Calculated properties

Formula, Space group, Method, Compression modulus [GPa]
HfAgGa, P-6m2, SevenNet-0 (machine-learned potential), 109
trigonal CsKSbF₆, P3m1, hybrid DFT (HSE06), 18
triclinic KYIn₂I₂Cl₄, P1, DFT-PBEsol, 9
monoclinic Cu₂MgIn₂Se₅, Cm, MACE-MPA-0+D3(BJ) (machine-learned potential), 57
Al2CO, I-42d, DFT-PBEsol, 160
Sc2TiNbO7, Cm, PET-OMat-S (machine-learned potential), 117
trigonal ordered Cd₀.₇₅Zn₀.₂₅Te, P3m1, Stillinger-Weber (force field), 46
Ag2AlInSeS3, P1, DFT-PBEsol, 65